Computed values

## N on O's site near the interface of SiO2 on Si(001), 0.5 Å deep in the a-SiO₂ layer measured from interface 2, bonded to 2 Si
TASK results
remark: one site in one model; one charge is only metastable; the same calculation in HSE06 missed its lab check
defect level (0/-1) above E_V of silicon: -0.05 eV

## BH₃* on Ru(101̄5) at an acac precoverage of 1.8 nm⁻², 1.69 nm² cell, acac: acetylacetonate
RPBE//rev-vdW-DF2 results
remark: the same calculation in rev-vdW-DF2 missed its lab check on clean surfaces
adsorption energy E_ads (negative = bound): -2.33 eV

## hexagonal La₂O₃, Cr_La defect, total magnetic moment 2 μB for q = +1 and 3 μB for q = 0
DD-r²SCAN results
remark: the host also self-traps holes; from an extrapolated curve; such barriers missed their lab check, and real ones can be far lower
classical h⁺ capture barrier (CCD curve crossing, q_initial = 0): 0.36 eV

## Si(111)-(2×2) with adatoms and rest atoms, originally bare, with an adsorbed HBr density of 5.9 nm⁻², 1.53 nm² slab cell
HSE06//r²SCAN+rVV10 results
remark: a rebuilt layer, which a real surface needn't reach; r2SCAN+rVV10 missed its lab check on level shifts
vacuum level shift relative to the unmodified surface, referenced to the electrostatic potential deep in the slab: 0.55 eV

## wurtzite AlN (P6₃mc, hexagonal), B_Al-Zr_Al complex, charge 0, spin 1/2, about C1 symmetry, nucleus: N with 4 Al at 1.90 to 1.92 Å, 3.5 Å from the atom with the most spin
r²SCAN on HSE06 geometries results
quadrupolar coupling constant C_Q for nitrogen-14: 0.41 MHz
net spin within the atom's Voronoi cell: 0.026 electrons

## Ti substituting for Mo at the (114)[1-10] symmetric tilt grain boundary in C11b MoSi2, substituting for Mo 0.5 Å from the boundary plane, one solute atom per 0.81 nm²
r2SCAN results
remark: not checked against measurements
solute segregation energy, referenced to a substitutional site in bulk MoSi₂ (negative values favour segregation): -0.69 eV

## W(110)-(2×1)-O (θ = 1/2, 3-fold hollow sites), O atom (in CO; bonded to C) of reacted Mo(CO)6 (split into C5MoO5 (on O) and CO (on W)), coverage = 0.88/nm2
r²SCAN on r²SCAN+rVV10 geometries results
remark: other products may be lower
Bader effective charge of oxygen in the ground state: -1.13 e
Bader charge of O with the core hole (hole charge included): -0.74 e
Bader electrons gained by the adsorbate upon core-hole creation (overestimates the charge transfer): 1.00

## In-Ga-Zn oxide (amorphous, 3:2:1 metal atomic ratio), O atom (bonded to 2 In and 1 Ga; 3.17 Å from the defect) at an O vacancy (charge +2; the missing O was bonded to 1 In and 2 Ga; nearest metals In at 2.2 Å, Ga at 2.4 Å, Ga at 3.2 Å, In at 3.7 Å and Ga at 3.8 Å)
LAK on r²SCAN geometries results
remark: such values missed their lab check; a learned potential made the glass
nuclear quadrupole coupling constant C_Q of ¹⁷O: 4.41 MHz

## HCOOH(ads) → HCOO(ads) + H(ads) on Me-amd-precovered (2.5 nm⁻²) Ir(111), 1.61 nm² cell, Me-amd: N,N'-dimethylacetamidinate
rev-vdW-DF2 results
remark: this method missed its lab check on clean surfaces' barriers; the barrier may be too high, as the path starts above the reactants' lowest state; any barrier to entering the layer is left out
transition-state energy referenced to the vapor-phase reactant: -0.47 eV

## intermetallic Al₃Zr (I4/mmm, tetragonal), isolated [100] wire in vacuum, 1.15 nm in diameter,, D023, Al₁₈Zr₆ per 24-atom repeat
r2SCAN results
remark: this method missed its lab check on elements' work functions; magnetic here, unlike the bulk, perhaps spuriously
electron work function: 3.99 eV

## wurtzite GaN (P6₃mc, hexagonal), As_N-Fe_Ga complex, charge -1, spin 2, about C1 symmetry, nucleus: Ga with 4 N at 1.90 to 1.96 Å, 3.27 Å from the atom with the most spin
r²SCAN on HSE06 geometries results
remark: the isotropic part lacks core polarization; in a test radical the isotropic part was over 25% off the all-electron value
Fermi contact term for ⁶⁹Ga: 10.1 MHz
⁶⁹Ga anisotropic hyperfine parameter b (A∥ = a + 2b): 0.72 MHz

## Mo-site S substitution at the coincidence interface joining tetragonal MoSi₂(110) to Ru(0001), area per solute 1.24 nm², surface cell ratio 7:19, relative rotation 4.2°, residual Ru strain 1.6% / 1.3%
PBEsol results
remark: the same calculation in r2SCAN missed its lab check; an idealized interface, with no sites tried inside the Ru; the conductor would break within itself first
free-surface minus interface segregation energy per solute atom (Rice-Wang, negative = embrittling), with the solute on the MoSi₂ fracture surface: -3.02 eV

## product complex of the gas-phase protolysis NiCp(NO) + HCOOH → Ni(HCOO)(NO) + CpH, spin singlet
ωB97X-D3(BJ) results
remark: spin-contaminated
ΔS(298 K, 1 bar) relative to separated reactants: -132.2 J/(mol K)
Hirshfeld partial charge summed over the first reactant's atoms: 0.27 e
magnitude of the net spin population on the first reactant's atoms: 0.08

## surface reaction H₂O_ads → OH_ads + H_ads on Mo(321) with 7.2 × 10¹⁴ cm⁻² of preadsorbed Br, slab cell with a surface area of 1.11 nm²
r²SCAN+rVV10//rev-vdW-DF2 results
remark: not checked against measurements
Δ_rE for separately adsorbed species: -1.40 eV

## otherwise clean GaP(001)(2×4) terminated by heterodimers, reaction H2(g) + Cl* → H* + HCl(g) (exchange with a surface group; the molecule's H atom bonds to the surface group's Cl atom, and the rest of the molecule stays on the surface) at a surface Ga atom, adsorbate on an adjacent P: H, cell area: 2.36 nm²
HSE06-D3(BJ)//r²SCAN+rVV10 results
remark: not checked against measurements
activation energy E_a measured from the adsorbed state: 1.19 eV
energy of the transition state with respect to the infinitely separated reactants: 1.12 eV
barrier for the reverse step from an intermediate: 0.38 eV

## Al_Si substitution at a Si dangling-bond site with two N and one O neighbours, near the Si₄O₅N₂/Si(001) interface, 1.9 Å into the a-Si₄O₅N₂ from interface 1
HSE06 results
remark: one site in one model; a hybrid's energy for a metal is a doubtful reference; not checked against measurements
passivation reaction energy (negative if exothermic) exchanging atoms with fcc Al and Si (Fermi level at mid-gap of Si): -1.49 eV